{"compound": "OsOF5", "space_group": "Pna21", "method": "r2SCAN+rVV10", "average net Bader charge per Os atom [e]": 3.12, "average net Bader charge per O atom [e]": -0.49, "average net Bader charge per F atom [e]": -0.53}
{"compound": "CaInSn", "space_group": "No. 14", "method": "r²SCAN", "average net Bader charge per Ca atom [e]": 1.37, "average net Bader charge per In atom [e]": -0.35, "average net Bader charge per Sn atom [e]": -1.02}
{"compound": "Ti₃PdC", "space_group": "No. 140", "method": "r²SCAN", "average net Bader charge per Ti atom [e]": 1.46, "average net Bader charge per Pd atom [e]": -2.15, "average net Bader charge per C atom [e]": -2.24}
{"compound": "Hf₂V₂O₈(SO₄)", "space_group": "No. 9", "method": "r²SCAN", "average net Bader charge per Hf atom [e]": 2.81, "average net Bader charge per V atom [e]": 2.33, "average net Bader charge per S atom [e]": 4.16, "average net Bader charge per O atom [e]": -1.20}
{"compound": "Mn₂Au₃Al₃", "space_group": "No. 193", "method": "r²SCAN", "average net Bader charge per Mn atom [e]": 0.80, "average net Bader charge per Au atom [e]": -2.32, "average net Bader charge per Al atom [e]": 1.79}
{"compound": "Hf₂Zn₂Sn", "space_group": "No. 65", "method": "r²SCAN", "average net Bader charge per Hf atom [e]": 1.13, "average net Bader charge per Zn atom [e]": -0.70, "average net Bader charge per Sn atom [e]": -0.85}
{"compound": "RuSn", "space_group": "No. 221", "method": "r²SCAN", "average net Bader charge per Ru atom [e]": -0.64, "average net Bader charge per Sn atom [e]": 0.64}
{"compound": "Hf₂V₂Ru", "space_group": "No. 139", "method": "r²SCAN", "average net Bader charge per Hf atom [e]": 1.11, "average net Bader charge per V atom [e]": -0.22, "average net Bader charge per Ru atom [e]": -1.78}